Task: estimate the DFT (PBE) result for a S dopant on a Cl site in a sheet of zirconium nitride chloride (1-in-8 replacement) (remark: doubtful: it includes the strain energy of another functional's geometry).
Answer: substitution energy 2.80 eV

Task: estimate the HSEsol result for a neutral Ge vacancy (site 1 of 2) in a sheet of GeAsSe (24-atom cell).
Answer: electron affinity 4.12 eV